First-principles data

1. Heusler YAu2In in Fm-3m: HISS density of states within about 0.2 eV of the Fermi level 0.332 states/eV per atom
2. Ru6MoTi in No. 123: HISS density of states within about 0.2 eV of the Fermi level 0.833 states/eV per atom
3. AlCuRh2 in No. 123, same cell size and shape as Ni2CuAl: DFT-HSE06 density of states within about 0.2 eV of the Fermi level 0.650 states/eV per atom, mean Fermi velocity 4.608 10⁵ m/s
4. Sn2Cd2S3Te in No. 38: vdW-DF3-opt2 density of states within about 0.2 eV of the Fermi level 0.243 states/eV per atom
5. τ-AlMn: rev-vdW-DF2 density of states within about 0.2 eV of the Fermi level 0.558 states/eV per atom, mean Fermi velocity 4.535 10⁵ m/s, spin polarisation near the Fermi level -39.46 %, largest spin moment on one atom 2.257 μB [experiment: AlMn (τ, P4/mmm): ordered moment = 1.94 μB (for Mn)]
6. La2CaTe3 in No. 164, sheared by +3.6% between the [0001] and [1-100] axes: DFT-PBEsol density of states within about 0.2 eV of the Fermi level 0.489 states/eV per atom, energy relative to the unstrained cell 5.959 meV/atom, shear stress 1.666 GPa
7. RuB in P-6m2: DFT (LDA) density of states within about 0.2 eV of the Fermi level 0.283 states/eV per atom, mean Fermi velocity 6.482 10⁵ m/s
8. InCuPt2 in No. 139: AM05 density of states within about 0.2 eV of the Fermi level 0.278 states/eV per atom, mean Fermi velocity 9.547 10⁵ m/s
9. AlPdRhZr in No. 119: r2SCAN+SOC density of states within about 0.2 eV of the Fermi level 0.338 states/eV per atom, mean Fermi velocity 2.857 10⁵ m/s
10. CuSr2O3 in No. 71, (001) plane strained biaxially by +2.4%, remaining dimensions unchanged: DFT-PBEsol density of states within about 0.2 eV of the Fermi level 0.116 states/eV per atom, energy relative to the unstrained cell 11.08 meV/atom, mean in-plane stress, positive in tension 4.887 GPa
11. Ge3Sn in R3m: DFT-PBEsol density of states within about 0.2 eV of the Fermi level 0.069 states/eV per atom, shear modulus (Hill average) 35.77 GPa, Young's modulus (Hill average) 89.06 GPa, elastic constant C11 109.0 GPa, elastic constant C12 35.66 GPa, elastic constant C13 28.43 GPa
12. inverse Heusler SnRuMn2, (111) biaxial strain, ε = -1%: BEEF-vdW density of states within about 0.2 eV of the Fermi level 1.024 states/eV per atom, mean Fermi velocity 2.023 10⁵ m/s, spin polarisation near the Fermi level -52.13 %, largest spin moment on one atom 3.445 μB